First-principles data

a single gas-phase pair of neutral Lu and Tl atoms (interaction energy as a fraction of the bare internuclear repulsion, lowest state identified) was studied in scalar-relativistic r²SCAN (remark: not checked against measurements), where its interatomic screening function at 1 Å separation equals 0.00385 and its interatomic screening function at 1.1 Å separation equals 0.00269. an isolated pair of neutral Zr and Xe atoms (lowest electronic state found, the interaction energy over the bare nuclei's repulsion) was studied in scalar-relativistic r²SCAN (remark: not checked against measurements), where its interatomic screening function at 0.35 Å separation equals 0.0943, its interatomic screening function at 0.4 Å separation equals 0.0740, its interatomic screening function at 0.45 Å separation equals 0.0597, its interatomic screening function at 0.5 Å separation equals 0.0494, its interatomic screening function at 0.6 Å separation equals 0.0343 and its interatomic screening function at 0.7 Å separation equals 0.0235. Within scalar-relativistic r²SCAN, an isolated pair of neutral Cl and Ru atoms (lowest electronic state found, the interaction energy over the bare nuclei's repulsion) (remark: not checked against measurements) is found to have an interatomic screening function at 0.6 Å separation of 0.0434, an interatomic screening function at 0.7 Å separation of 0.0307, an interatomic screening function at 0.8 Å separation of 0.0215, an interatomic screening function at 0.9 Å separation of 0.0146, an interatomic screening function at 1 Å separation of 0.00980 and an interatomic screening function at 1.1 Å separation of 0.00662. an isolated pair of neutral Ar and Re atoms (lowest electronic state found, the interaction energy over the bare nuclei's repulsion) was studied in scalar-relativistic r²SCAN (remark: not checked against measurements; lacks spin-orbit coupling, which matters here), where its interatomic screening function at 1.6 Å separation equals 0.00102, its interatomic screening function at 1.8 Å separation equals 0.000572, its interatomic screening function at 2 Å separation equals 0.000321, its interatomic screening function at 2.2 Å separation equals 0.000187, its interatomic screening function at 2.4 Å separation equals 0.000115 and its interatomic screening function at 2.6 Å separation equals 7.31e-05. a single gas-phase pair of neutral O and Cu atoms (interaction energy as a fraction of the bare internuclear repulsion, lowest state identified) was studied in scalar-relativistic r²SCAN (remark: not checked against measurements), where its interatomic screening function at 0.125 Å separation equals 0.415, its interatomic screening function at 0.15 Å separation equals 0.359, its interatomic screening function at 0.2 Å separation equals 0.271, its interatomic screening function at 0.25 Å separation equals 0.210, its interatomic screening function at 0.3 Å separation equals 0.169 and its interatomic screening function at 0.35 Å separation equals 0.137. Within scalar-relativistic r²SCAN, a single gas-phase pair of neutral Cu and Bi atoms (interaction energy as a fraction of the bare internuclear repulsion, lowest state identified) (remark: not checked against measurements; lacks spin-orbit coupling, which matters here) is found to have an interatomic screening function at 1.8 Å separation of 0.000161, an interatomic screening function at 2 Å separation of -2.06e-05 and an interatomic screening function at 2.2 Å separation of -0.000106. Within scalar-relativistic r²SCAN, a single gas-phase pair of neutral Ti and Co atoms (interaction energy as a fraction of the bare internuclear repulsion, lowest state identified) (remark: not checked against measurements; r2SCAN's free Ti atom has a configuration that isn't the lowest in CCSD(T); r2SCAN's free Co atom has a configuration that isn't the lowest in CCSD(T)) is found to have an interatomic screening function at 0.8 Å separation of 0.0148, an interatomic screening function at 0.9 Å separation of 0.00959, an interatomic screening function at 1 Å separation of 0.00608, an interatomic screening function at 1.1 Å separation of 0.00365, an interatomic screening function at 1.2 Å separation of 0.00200 and an interatomic screening function at 1.3 Å separation of 0.000908. a single gas-phase pair of neutral V and Zn atoms (interaction energy as a fraction of the bare internuclear repulsion, lowest state identified) was studied in scalar-relativistic r²SCAN (remark: not checked against measurements; r2SCAN's free V atom has a configuration that isn't the lowest in CCSD(T)), where its interatomic screening function at 0.9 Å separation equals 0.0122, its interatomic screening function at 1 Å separation equals 0.00868, its interatomic screening function at 1.1 Å separation equals 0.00610, its interatomic screening function at 1.2 Å separation equals 0.00430, its interatomic screening function at 1.3 Å separation equals 0.00305 and its interatomic screening function at 1.4 Å separation equals 0.00218. a single gas-phase pair of neutral O and Pt atoms (interaction energy as a fraction of the bare internuclear repulsion, lowest state identified) was studied in scalar-relativistic r²SCAN (remark: not checked against measurements; lacks spin-orbit coupling, which matters here), where its interatomic screening function at 1.4 Å separation equals -8.77e-05 and its interatomic screening function at 1.5 Å separation equals -0.000540. Within scalar-relativistic r²SCAN, a single gas-phase pair of neutral Sr and Au atoms (interaction energy as a fraction of the bare internuclear repulsion, lowest state identified) (remark: not checked against measurements) is found to have an interatomic screening function at 0.35 Å separation of 0.0824, an interatomic screening function at 0.4 Å separation of 0.0649, an interatomic screening function at 0.45 Å separation of 0.0513, an interatomic screening function at 0.5 Å separation of 0.0405, an interatomic screening function at 0.6 Å separation of 0.0262 and an interatomic screening function at 0.7 Å separation of 0.0178. a single gas-phase pair of neutral He and Tc atoms (interaction energy as a fraction of the bare internuclear repulsion, lowest state identified) was studied in scalar-relativistic r²SCAN (remark: not checked against measurements; r2SCAN's free Tc atom has a configuration that isn't the lowest in CCSD(T)), where its interatomic screening function at 0.6 Å separation equals 0.0572, its interatomic screening function at 0.7 Å separation equals 0.0396, its interatomic screening function at 0.8 Å separation equals 0.0278, its interatomic screening function at 0.9 Å separation equals 0.0196, its interatomic screening function at 1 Å separation equals 0.0137 and its interatomic screening function at 1.1 Å separation equals 0.00950. Within scalar-relativistic r²SCAN, a single gas-phase pair of neutral Ti and Au atoms (interaction energy as a fraction of the bare internuclear repulsion, lowest state identified) (remark: not checked against measurements; r2SCAN's free Ti atom has a configuration that isn't the lowest in CCSD(T)) is found to have an interatomic screening function at 1.6 Å separation of 0.000554, an interatomic screening function at 1.8 Å separation of 0.000127, an interatomic screening function at 2 Å separation of -0.000105 and an interatomic screening function at 2.2 Å separation of -0.000226. a single gas-phase pair of neutral Be and Bi atoms (interaction energy as a fraction of the bare internuclear repulsion, lowest state identified) was studied in scalar-relativistic r²SCAN (remark: not checked against measurements; lacks spin-orbit coupling, which matters here), where its interatomic screening function at 1.4 Å separation equals 0.00332, its interatomic screening function at 1.5 Å separation equals 0.00230, its interatomic screening function at 1.6 Å separation equals 0.00150, its interatomic screening function at 1.8 Å separation equals 0.000427, its interatomic screening function at 2 Å separation equals -0.000127 and its interatomic screening function at 2.2 Å separation equals -0.000393. Within scalar-relativistic r²SCAN, an isolated pair of neutral Si and Ar atoms (lowest electronic state found, the interaction energy over the bare nuclei's repulsion) (remark: not checked against measurements) is found to have an interatomic screening function at 1 Å separation of 0.0220, an interatomic screening function at 1.1 Å separation of 0.0161, an interatomic screening function at 1.2 Å separation of 0.0116, an interatomic screening function at 1.3 Å separation of 0.00822, an interatomic screening function at 1.4 Å separation of 0.00581 and an interatomic screening function at 1.5 Å separation of 0.00411. Within scalar-relativistic r²SCAN, a single gas-phase pair of neutral He and Hf atoms (interaction energy as a fraction of the bare internuclear repulsion, lowest state identified) (remark: not checked against measurements; lacks spin-orbit coupling, which matters here) is found to have an interatomic screening function at 1.2 Å separation of 0.00524, an interatomic screening function at 1.3 Å separation of 0.00364, an interatomic screening function at 1.4 Å separation of 0.00252, an interatomic screening function at 1.5 Å separation of 0.00176, an interatomic screening function at 1.6 Å separation of 0.00124 and an interatomic screening function at 1.8 Å separation of 0.000696. a single gas-phase pair of neutral Ni and In atoms (interaction energy as a fraction of the bare internuclear repulsion, lowest state identified) was studied in scalar-relativistic r²SCAN (remark: not checked against measurements), where its interatomic screening function at 1.3 Å separation equals 0.00252, its interatomic screening function at 1.4 Å separation equals 0.00168, its interatomic screening function at 1.5 Å separation equals 0.00108, its interatomic screening function at 1.6 Å separation equals 0.000665, its interatomic screening function at 1.8 Å separation equals 0.000174 and its interatomic screening function at 2 Å separation equals -5.42e-05. a single gas-phase pair of neutral Cu and Ru atoms (interaction energy as a fraction of the bare internuclear repulsion, lowest state identified) was studied in scalar-relativistic r²SCAN (remark: not checked against measurements), where its interatomic screening function at 0.7 Å separation equals 0.0216, its interatomic screening function at 0.8 Å separation equals 0.0143, its interatomic screening function at 0.9 Å separation equals 0.00966, its interatomic screening function at 1 Å separation equals 0.00661, its interatomic screening function at 1.1 Å separation equals 0.00449 and its interatomic screening function at 1.2 Å separation equals 0.00302. Within scalar-relativistic r²SCAN, an isolated pair of neutral S and Cr atoms (lowest electronic state found, the interaction energy over the bare nuclei's repulsion) (remark: not checked against measurements) is found to have an interatomic screening function at 1.8 Å separation of -0.000777 and an interatomic screening function at 2 Å separation of -0.00120. an isolated pair of neutral Pt and Hg atoms (lowest electronic state found, the interaction energy over the bare nuclei's repulsion) was studied in scalar-relativistic r²SCAN (remark: not checked against measurements), where its interatomic screening function at 1 Å separation equals 0.00403 and its interatomic screening function at 1.1 Å separation equals 0.00284. a single gas-phase pair of neutral Kr and Hg atoms (interaction energy as a fraction of the bare internuclear repulsion, lowest state identified) was studied in scalar-relativistic r²SCAN (remark: not checked against measurements), where its interatomic screening function at 1.4 Å separation equals 0.00164, its interatomic screening function at 1.5 Å separation equals 0.00121, its interatomic screening function at 1.6 Å separation equals 0.000897, its interatomic screening function at 1.8 Å separation equals 0.000503, its interatomic screening function at 2 Å separation equals 0.000290 and its interatomic screening function at 2.2 Å separation equals 0.000169. Within scalar-relativistic r²SCAN, a single gas-phase pair of neutral Zn and Tl atoms (interaction energy as a fraction of the bare internuclear repulsion, lowest state identified) (remark: not checked against measurements; lacks spin-orbit coupling, which matters here) is found to have an interatomic screening function at 1.1 Å separation of 0.00407, an interatomic screening function at 1.2 Å separation of 0.00283, an interatomic screening function at 1.3 Å separation of 0.00197, an interatomic screening function at 1.4 Å separation of 0.00137, an interatomic screening function at 1.5 Å separation of 0.000958 and an interatomic screening function at 1.6 Å separation of 0.000662. a single gas-phase pair of neutral Al and Pd atoms (interaction energy as a fraction of the bare internuclear repulsion, lowest state identified) was studied in scalar-relativistic r²SCAN (remark: not checked against measurements), where its interatomic screening function at 1.8 Å separation equals -0.000323 and its interatomic screening function at 2 Å separation equals -0.000688. Within scalar-relativistic r²SCAN, a single gas-phase pair of neutral Nb and Cd atoms (interaction energy as a fraction of the bare internuclear repulsion, lowest state identified) (remark: not checked against measurements) is found to have an interatomic screening function at 1.3 Å separation of 0.00286, an interatomic screening function at 1.4 Å separation of 0.00208, an interatomic screening function at 1.5 Å separation of 0.00151, an interatomic screening function at 1.6 Å separation of 0.00109, an interatomic screening function at 1.8 Å separation of 0.000559 and an interatomic screening function at 2 Å separation of 0.000265. an isolated pair of neutral Mo and Xe atoms (lowest electronic state found, the interaction energy over the bare nuclei's repulsion) was studied in scalar-relativistic r²SCAN (remark: not checked against measurements), where its interatomic screening function at 1.4 Å separation equals 0.00259, its interatomic screening function at 1.5 Å separation equals 0.00189, its interatomic screening function at 1.6 Å separation equals 0.00138, its interatomic screening function at 1.8 Å separation equals 0.000742, its interatomic screening function at 2 Å separation equals 0.000407 and its interatomic screening function at 2.2 Å separation equals 0.000234.